Formula	Case	Theory	Remark	Result
a-InGaZnO (In:Ga:Zn = 5:1:6) with one O atom replaced by N	O site, original bond lengths In–O 2.03 Å, Zn–O 2.05 Å, In–O 2.09 Å, Zn–O 2.44 Å, EF at the CBM, referenced to ½N2 and ½O2	HISS	a learned potential made the glass; not checked against measurements, and a related check on crystals missed; a single hole may be bound too weakly; one site in one model	defect formation energy, q = 0 5.02 eV
CH2N surface species on an WSi2(112) slab (tetragonal, Si-terminated)	-	optB88-vdW//rev-vdW-DF2	the same calculation in rev-vdW-DF2 missed its lab check	E_f [CH4(g)/NH3(g)/H2(g) reference] 0.76 eV
interstitial O2 in a-InGaZnO4 (cooling rate 270 K/ps)	void-adjacent site, q = 0 geometry: triplet O2, d(O–In) = 2.57 Å, no metal bond on the second O, EF = E_CBM, referenced to gas-phase O2	HSE06 (relaxed in HSE06)	a learned potential made the glass; not checked against measurements, and a related check on crystals missed; without dispersion; one site in one model	defect formation energy, q = 0 0.51 eV; defect formation energy, q = -1 -0.29 eV; defect formation energy, q = -2 -0.60 eV
CH3C(CH)NCCH3 on the Si-terminated (111) surface of CoSi2	-	optB88-vdW//rev-vdW-DF2	the same calculation in rev-vdW-DF2 missed its lab check	E_f [CH4(g)/NH3(g)/H2(g) reference] 4.84 eV
Ir(cyclo-CCHCHCHCH)(CO)2 adsorbed on the Ir(111) surface	-	rev-vdW-DF2	this method missed its lab check	formation energy referenced to solid Ir and gas-phase CH4, H2O and H2 6.94 eV
a-InGaZnO (In:Ga:Zn = 3:2:1) with one O atom replaced by Cl	O position, pre-defect bond distances (Å): 1.89 (Ga), 1.94 (Zn), 2.18 (In), 2.49 (In), EC − EF = 0, ref. ½Cl2 and ½O2	HISS	a learned potential made the glass; not checked against measurements; one site in one model	defect formation energy, q = +1 2.32 eV; defect formation energy, q = -1 4.36 eV
Mo(OH)F4 on the (110) surface of molybdenum	-	r2SCAN+rVV10//rev-vdW-DF2	the same calculation in rev-vdW-DF2 missed its lab check	formation energy referenced to solid Mo and gas-phase HF, H2O and H2 -5.51 eV
interstitial O2 molecule in amorphous In-Ga-Zn oxide (In:Ga:Zn = 2:1:2)	adjacent to a void, where the 0 charge state is a spin-triplet O2 molecule with one O coordinated to no cation and the other to Zn at 2.44 Å, Fermi energy at the conduction band edge, with respect to gaseous O2	HSE06 (relaxed in HSE06)	a learned potential made the glass; not checked against measurements, and a related check on crystals missed; without dispersion; one site in one model; includes a lasting rearrangement of the glass	defect formation energy, q = -1 0.30 eV; defect formation energy, q = -2 0.12 eV
single-atom H adsorbate on the Ru(10-15) facet	-	rev-vdW-DF2	this method missed its lab check	H2(g)-referenced formation energy -0.64 eV
an interstitial N2 molecule in amorphous In-Ga-Zn oxide (In:Ga:Zn = 4:2:3)	at a site beside a void where it rests at charge 0 as an N2 molecule, with N bonded to no metal, and N bonded to no metal, Fermi level at the conduction band minimum, against N2 gas	HISS	a learned potential made the glass; not checked against measurements; without dispersion; one site in one model	defect formation energy, q = 0 2.27 eV
(CH3)3CN on the (110) surface of tungsten	-	r2SCAN+rVV10//rev-vdW-DF2	the same calculation in rev-vdW-DF2 missed its lab check	E_f [CH4(g)/NH3(g)/H2(g) reference] 0.69 eV
NH2 on the Al-terminated (100) surface of RuAl	-	RPBE//rev-vdW-DF2	the same calculation in rev-vdW-DF2 missed its lab check	energy of formation from NH3(g) and H2(g) -0.75 eV
SiF2CH3 on the Si-terminated (111) surface of NiSi2	-	rev-vdW-DF2	this method missed its lab check	formation energy with CH4(g), SiH4(g), HF(g) and H2(g) as reference species -3.01 eV
Ta(CH2)(CH3)2Cl2 on the Al-terminated (110) surface of Al3Ta	-	optB88-vdW//rev-vdW-DF2	the same calculation in rev-vdW-DF2 missed its lab check	formation energy referenced to solid Ta and gas-phase CH4, HCl and H2 -0.74 eV
SiF adsorbed on the Si/Ti termination of Ti5Si3(0001)	-	rev-vdW-DF2	this method missed its lab check; the program warned about an electronic state	E_f [HF(g)/SiH4(g)/H2(g) reference] -1.82 eV
CCN adsorbed on Si-terminated NbSi2(10-12)	-	rev-vdW-DF2	this method missed its lab check; the surface itself rearranges	E_f [CH4(g)/NH3(g)/H2(g) reference] 2.96 eV